Computed values

According to PBEsol, ordered ZnS<sub>0.6</sub>Se<sub>0.2</sub>Te<sub>0.2</sub> (space group No. 44) has an average volume per atom of 21.4 Å³ per atom.

According to PW91, ordered Mg<sub>0.5</sub>Zn<sub>0.5</sub>O (space group No. 166) has an average volume per atom of 9.8 Å³ per atom.

According to PBEsol, TiIrCoAl intermetallic (space group No. 47) has an average volume per atom of 13.2 Å³ per atom.

At the PBE level, Mg3 S1 Se1 Te1 (space group No. 156) (-0.5% [11-20] uniaxial strain) shows an average volume per atom of 27.8 Å³ per atom.